Simulation summary

crystal	space group	case	theory	remark	result
ordered GaSe0.625S0.375	P3m1	-	rVV10	-	directionally averaged hole effective mass (harmonic mean) 0.184 m_0
beta-GaS	P63/mmc	-1.5% uniaxial strain along [11-20]	MS1	-	directionally averaged hole effective mass (harmonic mean) 0.563 m_0
ScO2 (scandium oxide)	C2/m	-	r2SCAN meta-GGA	doubtful	directionally averaged hole effective mass (harmonic mean) 2.499 m_0
CsH (cesium hydride)	Pm-3m	+3% equibiaxial strain in (111)	DFT-LDA	-	directionally averaged hole effective mass (harmonic mean) 0.366 m_0; strain-induced change in total energy 4.150 meV/atom; avg. in-plane stress (+ = tension) 0.979 GPa
HfO2 (hafnium oxide)	Pbcn	uniaxial [001] strain of +0.75%	GLLB-SC	doubtful	directionally averaged hole effective mass (harmonic mean) 2.018 m_0
C4H9N5	C2/c	-	r2SCAN+D3(BJ)	doubtful	directionally averaged hole effective mass (harmonic mean) 3.636 m_0
C7H3IN4	P21	4.5 GPa	HSE06+D3(BJ)	doubtful	directionally averaged hole effective mass (harmonic mean) 1.234 m_0
ordered Ga0.2Al0.8N	I4/m	uniaxial [100] strain of -1.5%	mTASK	-	directionally averaged hole effective mass (harmonic mean) 0.581 m_0
CIN	R3m	4 GPa	MN15-L	-	directionally averaged hole effective mass (harmonic mean) 2.337 m_0
CuAu-ordered In0.5Ga0.5P	-	(001) in-plane biaxial strain of +2.4%, no out-of-plane cell relaxation	DFT (PBEsol)	-	directionally averaged hole effective mass (harmonic mean) 0.130 m_0; strain-induced change in total energy 12.38 meV/atom; avg. in-plane stress (+ = tension) 3.572 GPa
Rh2O3(II)-type In2O3	-	-	DFT-LDA	doubtful	directionally averaged hole effective mass (harmonic mean) 2.070 m_0
Sb4SSe3Te2	R3m	-3% biaxial strain in the (0001) plane, other dimensions held	TASK	-	directionally averaged hole effective mass (harmonic mean) 0.256 m_0
skippenite (Bi2Se2Te)	R-3m	+3% equibiaxial strain in (11-20)	r2SCAN+D3(BJ)	doubtful	directionally averaged hole effective mass (harmonic mean) 0.369 m_0
Fr2NiF6 (francium nickel fluoride)	Fm-3m	+0.75% equibiaxial strain in (001)	DFT (PBEsol)	-	directionally averaged hole effective mass (harmonic mean) 3.103 m_0; strain-induced change in total energy -0.043 meV/atom; avg. in-plane stress (+ = tension) 0.200 GPa
CO14	R-3m	-	r2SCAN+rVV10+SOC	doubtful	directionally averaged hole effective mass (harmonic mean) 7.340 m_0
CaMgSn2O6 (calcium magnesium tin oxide)	Pmn21	-	DFT (PBEsol)	doubtful	directionally averaged hole effective mass (harmonic mean) 1.888 m_0
Hf2RuPdAs2 (hafnium ruthenium palladium arsenide)	I-42d	-	DFT (PBEsol)	doubtful: the gap is so narrow that the bands may be inverted	directionally averaged hole effective mass (harmonic mean) 0.281 m_0
beta-Ga2Se3	Cc	uniaxial [001] strain of -2%	r2SCAN meta-GGA	-	directionally averaged hole effective mass (harmonic mean) 0.396 m_0; strain-induced change in total energy 2.451 meV/atom; axial stress under uniaxial loading (tensile positive) -1.496 GPa
AuRhO2 (gold rhodium oxide)	R-3m	-	BLYP	-	directionally averaged hole effective mass (harmonic mean) 2.219 m_0
Sr2Ca2Sb2S	I4/mmm	-	r2SCAN+rVV10	-	directionally averaged hole effective mass (harmonic mean) 0.400 m_0
FeC4O4	Ibam	-	r2SCAN+rVV10	-	directionally averaged hole effective mass (harmonic mean) 2.742 m_0
Y2Pd2O5	P42/m	-	r2SCAN meta-GGA	-	directionally averaged hole effective mass (harmonic mean) 2.885 m_0; VRH shear modulus G 49.91 GPa; Young's modulus (Voigt–Reuss–Hill average) 135.4 GPa; elastic tensor component C11 230.0 GPa; elastic tensor component C12 108.9 GPa
HfZrO4	P-4m2	+1.2% biaxial strain in the (001) plane	AM05	doubtful	directionally averaged hole effective mass (harmonic mean) 1.487 m_0
cubic perovskite SrSnO3	-	-1.5% equibiaxial strain in (111)	SG4	doubtful	directionally averaged hole effective mass (harmonic mean) 0.997 m_0